Simulation summary

NiY2GeO6 (P21/c, #14) / r²SCAN+U / largest site-resolved magnetic moment: 1.69 Bohr magnetons / μ_0M: 0.00 T / energy advantage of parallel spin alignment over the best alternative arrangement: -2 meV per magnetic atom
Pd2Mg2GeTe (P-4m2, #115) / r²SCAN+rVV10 / modulus of elasticity in shear: 29 GPa / Young's modulus E: 80 GPa
ZnMg2Li3As3 (Imm2, #44) / r2SCAN / mass density: 3.54 g/cm3 / E_hull (compound itself excluded from the hull): 11 meV atom⁻¹ / cohesive energy of the solid: 2.82 eV atom⁻¹
Al7MgAg9Se16 (P-43n, #218) / r²SCAN+rVV10 / mass density: 5.12 g/cm3 / E_hull (compound itself excluded from the hull): 77 meV atom⁻¹ / cohesive energy of the solid: 3.65 eV atom⁻¹
Ta11HfC6 (P-3m1, #164) / r2SCAN / mean atomic volume: 14 A^3/atom
SiO2 (C2/m), gap: HSE06, wavelength: 589, thickness: 500 / r²SCAN with independent particles and HSE06's gap, at 589 nm / refractive index n at 589 nm (below the direct band gap): 1.56 / optical birefringence at λ = 589 nm (provided ħω is below the direct bandgap): 0.078
CuDy2KO4 (P2/m, #10) / r²SCAN+U / mean atomic volume: 16 A^3/atom
ordered In0.5Al0.5SiO3 (I41/a, #88), temperature: 300 / Boltzmann equation in r²SCAN / mean fractional phonon linewidth ⟨Γ/ω⟩ at T = 300 K from r²SCAN: 12.4 %